DFT results

According to DFT-HSE06, tetragonal Sr₈BiAl₁₁O₂₄Se₂ (P4̄, #81) has a calculated band gap with SOC of 3.57 eV, a mass per unit volume of 3.49 g cm⁻³ and a decomposition energy ΔEd (compound minus competing phases) of 43 meV per atom. According to HSEsol, tetragonal In₇GaAs₈S₃₂ (I4̄, #82) has a calculated band gap with SOC of 2.94 eV, a mass per unit volume of 3.44 g cm⁻³ and a decomposition energy ΔEd (compound minus competing phases) of 75 meV per atom. At the r²SCANh level, monoclinic Zn₈Sn₁₅SiO₄₀ (Cm, #8) shows a calculated band gap with SOC of 2.67 eV, a mass per unit volume of 6.08 g cm⁻³ and a decomposition energy ΔEd (compound minus competing phases) of 113 meV per atom. According to DFT-HSE06, orthorhombic (NO₂)₇Sb₈(PO₂)F₄₈ (Immm, #71) has a calculated band gap with SOC of 5.51 eV. At the r²SCANh level, rhombohedral Ca₇SnTa₁₂O₃₈ (R3, #146) shows a calculated band gap with SOC of 3.19 eV, a mass per unit volume of 6.61 g cm⁻³ and a decomposition energy ΔEd (compound minus competing phases) of 131 meV per atom. At the r²SCANh level, triclinic Zr₄Mo₇SeO₃₂ (P1, #1) shows a calculated band gap with SOC of 4.01 eV, a mass per unit volume of 4.77 g cm⁻³ and a decomposition energy ΔEd (compound minus competing phases) of 26 meV per atom. At the r²SCANh level, monoclinic Cu₈Ga₇AlO₁₆ (C2/m, #12) shows a calculated band gap with SOC of 2.30 eV, a mass per unit volume of 6.21 g cm⁻³ and a decomposition energy ΔEd (compound minus competing phases) of 3 meV per atom. According to r²SCANh, rhombohedral Ga₁₂Al₄AsP₁₅ (R3m, #160) has a calculated band gap with SOC of 2.28 eV, a mass per unit volume of 3.78 g cm⁻³ and a decomposition energy ΔEd (compound minus competing phases) of 6 meV per atom. At the r²SCANh level, triclinic BiAl₇Te₁₆O₄₄ (P1, #1) shows a calculated band gap with SOC of 3.65 eV, a mass per unit volume of 5.22 g cm⁻³ and a decomposition energy ΔEd (compound minus competing phases) of 26 meV per atom. According to r²SCANh, triclinic Ba₈CaSn₇O₁₆ (P1, #1) has a calculated band gap with SOC of 2.29 eV, a mass per unit volume of 5.88 g cm⁻³ and a decomposition energy ΔEd (compound minus competing phases) of 122 meV per atom. According to r²SCANh, tetragonal Ag₁₆ScGa₇B₈S₃₂ (I4̄, #82) has a calculated band gap with SOC of 2.80 eV, a mass per unit volume of 4.62 g cm⁻³ and a decomposition energy ΔEd (compound minus competing phases) of 34 meV per atom. According to HSE06+D3, trigonal Mg₈In₇SbSe₁₆S₄ (P3m1, #156) has a calculated band gap with SOC of 0.92 eV, a mass per unit volume of 4.83 g cm⁻³ and a decomposition energy ΔEd (compound minus competing phases) of 83 meV per atom. At the DFT-HSE06 level, Zr8WMo15O64 (Cm) shows a calculated band gap with SOC of 4.49 eV. According to r²SCANh, Mg16In8AsP7N32 (Cm) has a calculated band gap with SOC of 3.11 eV, a mass per unit volume of 4.46 g cm⁻³ and a decomposition energy ΔEd (compound minus competing phases) of 7 meV per atom. According to B3LYP, tetragonal ZrSi₁₅S₃₂ (I4̄, #82) has a calculated band gap with SOC of 3.71 eV, a mass per unit volume of 2.17 g cm⁻³ and a decomposition energy ΔEd (compound minus competing phases) of 91 meV per atom. According to DFT-HSE06, tetragonal Ba₂₄Sn₇O₃₆(CO₄) (I4̄m2, #119) has a calculated band gap with SOC of 3.14 eV, a mass per unit volume of 6.07 g cm⁻³ and a decomposition energy ΔEd (compound minus competing phases) of 113 meV per atom.